First-principles data

r²SCAN predicts that dilute-limit Cu incorporation in monoclinic Nb6C5 has a heat of solution of Cu of 2.05 eV, a heat of solution of Cu at saturation of 2.05 eV, a change of volume by one atom of Cu of 7.5 Å³ and an excess of the heat at saturation over that from the element of 0.00 eV. r²SCAN predicts that dilute-limit Cu incorporation in monoclinic Ta2Nb3C4 (tantalum niobium carbide) [C2/m] has a heat of solution of Cu of 2.45 eV, a heat of solution of Cu at saturation of 2.45 eV, a change of volume by one atom of Cu of 8.2 Å³ and an excess of the heat at saturation over that from the element of 0.00 eV. r²SCAN predicts that dilute-limit Cu incorporation in tetragonal Fe5Co4 intermetallic [I4/mmm] has a heat of solution of Cu of 0.56 eV, a heat of solution of Cu at saturation of 0.56 eV, a change of volume by one atom of Cu of 0.8 Å³ and an excess of the heat at saturation over that from the element of 0.00 eV. r²SCAN gives dilute-limit Cu incorporation in tetragonal NiIr3 intermetallic [I4/mmm] a heat of solution of Cu of 0.17 eV, a heat of solution of Cu at saturation of 0.17 eV, a change of volume by one atom of Cu of -2.4 Å³ and an excess of the heat at saturation over that from the element of 0.00 eV. r²SCAN predicts that dilute-limit Cu incorporation in hexagonal RuRh intermetallic [P-6m2] has a heat of solution of Cu of 0.28 eV, a heat of solution of Cu at saturation of 0.28 eV, a change of volume by one atom of Cu of -1.3 Å³ and an excess of the heat at saturation over that from the element of 0.00 eV. r²SCAN gives a dilute Cu solute in ScZr5N6 [C2/m] a heat of solution of Cu of 1.17 eV, a heat of solution of Cu at saturation of 1.17 eV, a change of volume by one atom of Cu of -1.4 Å³ and an excess of the heat at saturation over that from the element of 0.00 eV. r²SCAN predicts that dilute-limit Cu incorporation in orthorhombic Ti5Si4 (titanium silicide) [Pnma] has a heat of solution of Cu of 0.72 eV, a heat of solution of Cu at saturation of 0.84 eV, a change of volume by one atom of Cu of -5.0 Å³ and an excess of the heat at saturation over that from the element of 0.12 eV. r²SCAN predicts that dilute-limit Cu incorporation in rhombohedral RuRh4 intermetallic [R-3m] has a heat of solution of Cu of 0.23 eV, a heat of solution of Cu at saturation of 0.23 eV, a change of volume by one atom of Cu of -1.5 Å³ and an excess of the heat at saturation over that from the element of 0.00 eV. r²SCAN gives dilute-limit Cu incorporation in orthorhombic HfTi2N4 (hafnium titanium nitride) [Cmcm] a heat of solution of Cu of 2.13 eV, a heat of solution of Cu at saturation of 2.13 eV, a change of volume by one atom of Cu of 7.8 Å³ and an excess of the heat at saturation over that from the element of 0.00 eV.